DFT results

rev-vdW-DF2 gives the band of the C-H stretch of CH3 bonded to N (mixed with the antisymmetric C-H stretch of CH3 bonded to N; the 2nd highest in wavenumber of 3 such; 3 modes per cell) at the reacting site after the step N-H* + Hf(NMe2)4 → N-Hf(NMe2)3* + HNMe2 on β-Si3N4(0001) with 6.0 NH2 and 6.0 NH per nm² (1.5 nm² cell) (remark: such values missed their lab check in r2SCAN+rVV10; the product may have lower forms) a harmonic wavenumber (intensity-weighted mean) of 2862 cm-1.
rev-vdW-DF2 gives the band of the bend of OH bonded to Hf (one mode per cell) at the reacting site before the step O-H* + MoO2Cl2 → O-MoO2Cl* + HCl on hydroxylated monoclinic HfO2(-111) slab carrying 2.3 bridging and 2.3 terminal OH groups per square nanometer (slab model with a cell area of 1.3 nm²) (remark: such values missed their lab check in r2SCAN+rVV10) a harmonic wavenumber of 682 cm-1.
PBEsol gives the band of the antisymmetric C-H stretch of CH3 bonded to C (5 modes per cell) at the reacting site before the step O-H* + O-Hf(NEtMe)3* → (O)2Hf(NEtMe)2* + HNEtMe (earlier: Hf(NEtMe)4 binds at O-H and loses NEtMe as HNEtMe) on amorphous SiO2 with 4.1 OH/nm² (slab model with a cell area of 1.5 nm²) (remark: such values missed their lab check in r2SCAN+rVV10; one small patch, and a learned potential made the glass) a harmonic wavenumber (intensity-weighted mean) of 3033 cm-1.
r2SCAN+rVV10 predicts that the band of the Sn-H stretch of SnH bonded to three Si (one mode per cell) at the reacting site before the step Cl* + H* → HCl(g) (at neighbouring atoms of two dimers in one row (Si-Cl and Sn-H)) on otherwise uncovered (001) face of silicon in its 2×1 reconstruction (slab model with a cell area of 2.4 nm²) has a harmonic wavenumber of 1865 cm-1, an anharmonic wavenumber (Morse estimate) of 1798 cm-1 and a harmonic wavenumber with D in place of H of 1324 cm-1.